First-principles data

Crystal, Case, Theory, net magnetization [μ_B/atom]
NiPdMn2, "slab model of the (110) surface, ca. 8 Å thick, in the ordered crystal's own setting, outermost Mn sites occupied by V", DFT (PBE), 1.56